Computed values

[HSE06 hybrid DFT] La2NiCuO6 (R-3): computed E_gap = 0.0 eV
[HSE06 hybrid DFT] KF (P6_3/mmc): computed E_gap = 7.7 eV [experiment: KF (Fm-3m): band gap 11.0 eV]
[HSE06 hybrid DFT] Pd8GaTe2 (P-1), (100) surface, 8.1 Å film: computed E_gap = 0.0 eV
[HISS] TlIr2U2 (P4/mbm): computed E_gap = 0.0 eV
[r2SCAN meta-GGA] TaTi3 (Imm2), (100) facet, 4.2 Å film: computed E_gap = 0.0 eV [experiment: bulk TaTi3 (phase not stated): band gap 0 eV (a metal, no gap)]
[DFT (PBEsol)] La3Co3Bi (P63/m), (0001) surface, 8.5 Å film: computed E_gap = 0.0 eV
[HSE06 hybrid DFT] Cu2Pd3Mg (P-3m1), (10-10) facet, 14.7 Å film: computed E_gap = 0.0 eV
[DFT (PBEsol)] Y3C2 (R-3m): computed E_gap = 0.0 eV